Computed values

crystal & symmetry & case & functional & remark & result \\
\hline
CsRbSrSn2S4 & Cm & - & GGA-PBEsol & - & E_f -1.13 eV/atom \\
Ir3Y2LaMg3 & No. 38 & - & mBEEF & doubtful: it includes the strain energy of another functional's geometry & E_f -0.65 eV/atom \\
In2Sc2LuYO & No. 63 & - & SevenNet-0 (machine-learned potential) & - & polycrystalline transverse sound velocity 1.856 km s⁻¹; elastic-constant Debye temperature TD 220.1 K \\
K2Fr4ICl5 & No. 164 & - & HSE & - & E_f -1.94 eV/atom \\
TiNb2Mo3 & Amm2 & (010) surface, 6.8 Å film & HISS+SOC & doubtful: it includes the strain energy of another functional's geometry & E_surf 2.91 J m-2 \\
hafnium digermanide & No. 15 & point defect Ta_Hf, 1 in 10 & PET-OMat-S (machine-learned potential) & - & substitutional energy 1.28 eV \\
(001)-oriented Ga2Pt4Sr surface & No. 136 & 6.0 Å film & r²SCAN & - & average nearest-neighbor distance 2.561 Å; film thickness (nucleus to nucleus) 4.204 Å; minimum nearest-neighbour distance 2.451 Å \\
ZrTe2S & No. 11 & - & r2SCAN+D3(BJ) & - & mean nearest-neighbor distance dNN(S) 2.598 Å; mean nearest-neighbor distance dNN(Te) 2.827 Å \\